DFT results

Within r²SCAN-D4//ωB97X-D3(BJ), the gas-phase dissociative electron attachment e⁻ + SiH(NEt2) → SiH⁻ + NEt2 (remark: not checked against measurements) is found to have a thermodynamic threshold energy at 0 K of 2.34 eV.

loss of one Cl atom from adsorbed AlClF to the surface, forming AlF* and Cl*, on Al-terminated Al3Ta(110) was studied in optB88-vdW//rev-vdW-DF2 (remark: this method puts whole depositions too far uphill), where its energy of reaction with all species adsorbed separately equals 0.62 eV.

Within r²SCAN+rVV10 on rev-vdW-DF2 geometries, an ordered monolayer of the phosphonic acid C11H23O3P (R-PO(OH)2 → RPO3H* + ½ H2, R = undec-10-enyl) on bare Mo(110) (3.58 molecules per nm², 1 per cell) (remark: this kind of calculation missed its lab check; such changes were mostly too negative) is found to have a ΔΦ of -1.68 eV.

Within DFT-r2SCAN, a nitrogen interstitial defect (N_{i}) in bixbyite In2O3 in Ia-3 (in the lowest-lying minimum on its diffusion path) (remark: a rival form or path lies close; not checked against measurements) is found to have an Ω_rel for q = +3 with EF at the valence-band maximum of 17.5 Å³ and a relaxation volume for q = +3, EF at the CBM of 33.7 Å³.

Within r²SCAN+rVV10//rev-vdW-DF2, SiH adsorbed on CsCl-type RuSi(110) with Ru/Si termination (remark: the same calculation in rev-vdW-DF2 missed its lab check) is found to have a formation energy ΔEf with respect to gaseous SiH4 and H2 of -0.48 eV.

SiCl₂CH₃* dissociation into SiClCH₃* and Cl* on the Si-terminated C49-TiSi₂(021) surface (a < c < b) was studied in rev-vdW-DF2 (remark: the saddle is mainly another motion than the bond's breaking), where its Si-Cl separation at the saddle point for the dissociating bond equals 2.20 angstrom, its magnitude of the imaginary vibrational wavenumber at the saddle point, slab kept rigid equals 16 cm-1, its q_ads(TS), net Bader charge equals -0.42 e and its ΔZPE‡ (forward) equals -0.02 eV.

gaseous W(CO)(N2) (name: carbonyl(dinitrogen)tungsten) was studied in r²SCAN-D4//ωB97X-D3(BJ) (remark: not checked against measurements), where its vertical detachment energy of the anion equals 1.55 eV.

Within HSE06 on r²SCAN+rVV10 geometries, a freestanding (001)-oriented tetragonal ZrO2 (P42/nmc) thin film with a thickness of 6 cation layers (Miller indices referred to a 3.6 × 3.6 × 5.2 Å cell, 1 H2O adsorbed per 26 Å² surface cell on each side) (remark: not checked against measurements; the film left that phase as it relaxed, and what it became depends on the search) is found to have a slab energy in excess of the bulk crystal and free H2O at 0 K, divided by the total area of both surfaces of 0.244 J m-2 and a formation energy relative to monoclinic P21/c bulk and gas-phase H2O at 0 K of 160.9 meV per cation.

Within HISS, V_O near the a-Al2O3/a-InGaZn4O7 interface (at a depth of 6.4 Å in amorphous InGaZn4O7 from interface 1, with 1 Ga, 1 In and 2 Zn nearest neighbors, EF = E_VBM of a-InGaZn4O7, relative to molecular O2) (remark: one site in one model; not checked against measurements) is found to have a formation energy, charge state +1 of 1.06 eV and a formation energy, charge state 0 of 3.34 eV.

the reaction AlH(acac)* → Al(acac)* + H* on Al-terminated RuAl(100) (acac: acetylacetonate) was studied in RPBE//rev-vdW-DF2, where its activation barrier relative to the adsorbed reactant equals 1.21 eV.

Within LAK + Boltzmann transport with a constant mean free path, L10 PtZn in P4/mmm (cell and coordinates from the r²SCAN meta-GGA) (remark: the same calculation in r2SCAN missed its lab check) is found to have a nH(295 K) from the magnitude of the mean Hall coefficient of 5.48 ×10²² cm⁻³ and a Hall mobility μH at 295 K per nanometer of mean free path of 1.07 cm² V⁻¹ s⁻¹.

Within DFT-r2SCAN, an unsupported (111) film with a thickness of 1.89 nm, made of Al3Sc in Pm-3m (thickness: 8 atomic layers, adsorbate: O (ordered, top side only), coverage: 3.5 atoms/nm²) (remark: not checked against measurements) is found to have an E_ads per O atom (vs. ½ O2, negative = exothermic, ZPE excluded) of -4.86 eV.

The reaction NH2(surface) + 1/2 Cl2(g) → Cl(surface) + 1/2 N2(g) + H2(g) on restructured amorphous Si3N4 surface bearing NH2 and NH following exchange of 2.6 NH2 per nm² for chlorine (surface unit cell of 1.16 nm²) was studied in rev-vdW-DF2//r²SCAN+rVV10 (remark: not checked against measurements; its edge-sharing tetrahedra may be unusually reactive; one patch of a glass that a learned potential made), where its cumulative average reaction energy up to this coverage, starting from zero equals -0.44 eV.

Within TASK on r²SCAN geometries, InGaZnO4 (R3m) with Sn on 11.1% of the Ga sites (1.4×10²¹ cm⁻³) (crystal with Ga and Zn in separate layers, periodic array of neutral dopants, at the undoped r2SCAN lattice, no spin-orbit coupling) (remark: the same calculation in HSE06 missed its lab check) is found to have a theoretical change in Eg with doping (host-like valence edge to host-like conduction edge) of -0.228 eV.

Within DFT-r2SCAN, a Ga atom (bonded to 4 O; 2.60 Å from the defect) at an O vacancy (charge +2; the missing O was bonded to 2 Ga and 2 Zn; nearest metals Zn at 1.8 Å, Zn at 2.5 Å, Ga at 2.5 Å, Ga at 2.6 Å and Zn at 3.5 Å) in low-density amorphous InGaZnO4 (5.24 g/cm³) (remark: not checked against measurements; a learned potential made the glass; includes a lasting rearrangement of the glass; without the cell's charged background, about 0.2 eV higher per unit of positive charge; with the core hole its sign may differ) is found to have an initial-state Ga 1s core-level binding energy shift relative to the Ga average in the defect-free film of -0.31 eV and an initial-state Ga 1s core-level binding energy shift relative to the same atom in the defect-free structure of -0.45 eV.

Within LAK on r²SCAN geometries, a Zn atom (neighbours O at 1.91, 1.96 and 1.97 Å; nearest metal Zn at 2.66 Å; 1.71 Å from the defect) at an O vacancy (charge +1; the missing O was bonded to 2 In and 2 Zn; nearest metals Zn at 1.7 Å, In at 2.1 Å, In at 2.2 Å, Zn at 2.9 Å and Zn at 3.4 Å) in amorphous In-Ga-Zn-O (In:Ga:Zn = 5:1:3) (remark: not checked against measurements; a learned potential made the glass; the structure isn't a minimum in HSE06; it may ionize in a larger cell; the isotropic part lacks core polarization; this form is never the stable one in HSE06) is found to have an isotropic value of the ⁶⁷Zn hyperfine A tensor of 177 MHz, a ⁶⁷Zn hyperfine coupling Axx (smallest-magnitude principal value) of 168 MHz, a principal ⁶⁷Zn hyperfine coupling constant of intermediate magnitude of 169 MHz and a principal ⁶⁷Zn HFCC (largest in magnitude) of 193 MHz.

Within PBE0-D3(BJ)//ωB97X-D3(BJ), gaseous GaH2(NHtBu) (name: (tert-butylamido)dihydridogallium) (remark: not checked against measurements; the ion is at best metastable) is found to have an electron affinity (adiabatic) of -0.02 eV and a vertical detachment energy of the anion of 0.75 eV.

wurtzite GaN with La on 8.33% of the cation sites ((0001) film at -3% biaxial strain, one quasi-random Ga44La4N48 cell, uniform polarization reversal through the layered hexagonal structure) was studied in HSE06 on r²SCAN+rVV10 geometries, where its theoretical E_gap (at the transition state) equals 2.18 eV.

a free pair of neutral neon and iron atoms (most stable electronic state found) was studied in scalar-relativistic r²SCAN, where its energy of the second-lowest electron configuration found relative to the lowest at r = 1.1 Å equals 0.30 eV, its energy of the second-lowest electron configuration found relative to the lowest at r = 1.2 Å equals 0.04 eV, its energy of the second-lowest electron configuration found relative to the lowest at r = 1.3 Å equals 0.13 eV, its energy of the second-lowest electron configuration found relative to the lowest at r = 1.4 Å equals 0.44 eV, its energy of the second-lowest electron configuration found relative to the lowest at r = 1.5 Å equals 0.55 eV and its energy of the second-lowest electron configuration found relative to the lowest at r = 1.6 Å equals 0.42 eV.

a vertical heterostructure of one ZrSe2 monolayer on one polar α-In2Se3-type Ga2Se3 monolayer (1×1 on 1×1 supercell, polar layer strained to match, polarization pointing away from ZrSe2, which sits on the sixfold-coordinated side) was studied in HSE06 on r²SCAN+rVV10 geometries (remark: not checked against measurements), where its Ev(ZrSe2) − Ev(polar layer) equals 0.496 eV, its energy of the highest ZrSe2 valence state with respect to the vacuum underneath the polar layer equals -4.895 eV, its conduction band offset of ZrSe2 relative to the polar layer equals -0.264 eV and its lowest conduction-band energy of ZrSe2 referred to the vacuum on the polar-layer side of the heterostructure equals -3.734 eV.

ZrO2 in the polar orthorhombic Pca2_1 structure doped with Si at 6.25% of cation sites and containing uncompensated O vacancies at 3.12% of O sites (mechanically free, single Zr30Si2O62 SQS, monodomain, long axis as 1, polarization as 3, sign of P taken from the fluorite reference) was studied in r²SCAN+rVV10 (remark: not checked against measurements), where its stress-form piezoelectric constant (e33) equals -1.32 C m⁻², its stress-form piezoelectric constant (e31) equals -1.13 C m⁻², its stress-form piezoelectric constant (e32) equals -1.15 C m⁻², its stress-form piezoelectric constant (e15) equals -0.11 C m⁻² and its stress-form piezoelectric constant (e24) equals 0.73 C m⁻².

The reaction [C2H3O2]* + HfCpCl3 → Cl* + [C2H3O2]Hf(C5H5)Cl2* (HfCpCl3 = trichloro(cyclopentadienyl)hafnium) at a full inhibitor layer of acetic acid (bound by AcOH → C2H3O2* + ½ H2; 7.4 per nm²), less one molecule per cell, on pristine W(110) (1.48 nm² surface unit cell) was studied in r²SCAN+rVV10 (remark: not checked against measurements; an unconfirmed saddle), where its apparent barrier (transition state vs. separated reactants) equals 1.74 eV and its activation barrier from the adsorbed state equals 2.16 eV.

a free pair of neutral nickel and xenon atoms (head-on approach along the lowest potential curve found, at the stated c.m. energy) was studied in scalar-relativistic PBE0 (remark: not checked against measurements), where its classical turning point at 1 eV equals 2.125 angstrom, its classical turning point at 3 eV equals 1.861 angstrom, its classical turning point at 10 eV equals 1.603 angstrom, its classical turning point at 30 eV equals 1.361 angstrom, its classical turning point at 100 eV equals 1.095 angstrom and its classical turning point at 300 eV equals 0.870 angstrom.

Within DFT-r2SCAN, interstitial N at the coincidence interface of Si-terminated NiSi2(111) with Ti-terminated TiN(111) (one solute atom per 0.88 nm², with TiN strained -2.8% and -2.8% to fit a 7:12 surface-cell match at 10.9° rotation) (remark: this method missed its lab check; an idealized interface, with no sites tried inside the TiN; the conductor would break within itself first) is found to have a Rice-Wang change in work of separation per solute atom, solute on the NiSi2 fracture surface (negative if embrittling) of 1.57 eV and a ΔW_sep (solute on the NiSi2 fracture surface) of 0.29 J m-2.